Calculated properties

Crystal  Space group  Method  Result
HgZn2Te2S  Cmc21  G₀W₀@r²SCAN (with r²SCAN's spin-orbit coupling added)  theoretical least direct gap by G0W0 with spin-orbit coupling 1.61 eV; theoretical excess of the least direct gap over the band gap by G0W0 with spin-orbit coupling 0.00 eV
Ta3GaC2  P63/mmc  DFT-r2SCAN  density 13.44 g/cm³; energy above competing phases -7 meV/atom; cohesive energy 7.63 eV/atom; states at Fermi level 0.08 per eV per atom